Simulation summary

AlCu5Co in No. 160 by EAM (force field) => V/N 12 Å³ per atom
TaTiN in No. 129 by r2SCAN => average DOS within approximately ±0.4 eV of the Fermi level 0.458 states/eV per atom
Hf4N5 in No. 87, C dopant on a N site (C_{N}) (4-fold site), 1/20 substitution by BEEF-vdW => average DOS within approximately ±0.4 eV of the Fermi level 0.175 states/eV per atom
Zn2PdMg4 in No. 166, (0001) surface plane, slab thickness = 21.6 Å by PBEsol => work function φ 3.4 eV
CaIn2Ga2 in I4/mmm by PBEsol => calculated E_gap 0.0 eV
CuAuY2Si2 in No. 187, (11-20) surface plane, slab thickness = 6.3 Å by HSE06 => calculated E_gap 0.0 eV
Co2Zr3Mg in No. 123, (101) surface plane, slab thickness = 5.9 Å by PBEsol+DMFT => calculated E_gap 0.0 eV
SnRuBa2O6 in No. 225, neutral native Sn interstitial (Sn_{i}), 30-atom supercell by SOGGA => average DOS within approximately ±0.4 eV of the Fermi level 0.316 states/eV per atom, spin polarisation in the vicinity of the Fermi level -59.32 %, M_tot per cell 3.997 Bohr magnetons, largest atomic spin magnetic moment 1.081 Bohr magnetons